[Ti(C3H2O4)2(OH)2]2− in water, octahedral, singlet, ligand bound by 4 carboxyl O; ligand, in any protonation state: malonate; B3LYP-D4/C-PCM with 12 explicit outer waters; mean bond length from Ti to the ligand's carboxyl O 2.017 Å; mean bond length from Ti to hydroxide 1.849 Å; number of hydrogen bonds donated to the outer waters 2; number of hydrogen bonds accepted from the outer waters 9